Computed values

| Formula | Symmetry | Functional | Energy of formation [eV per atom] |
|---|---|---|---|
| hexagonal Ba3MnV2O9 | P63/mmc | PBE+U | -2.8 |
| monoclinic Sc3In3AlN7 | Cm | PET-MAD-S 1.6 (machine-learned potential) | -1.1 |
| spinel Sn3N4 | Fd-3m | PBE+D3(BJ) | 0.0 |
| trigonal Ga2CO | P3m1 | DFT-PBEsol | -0.5 |